First-principles data

Q: What does r²SCAN+U give for Cu3ZnV4O14 (P1) (gap: HSE06, wavelength: 589, thickness: 500)?
A: The computed Kane energy at the minimum direct band gap is 0.01 eV.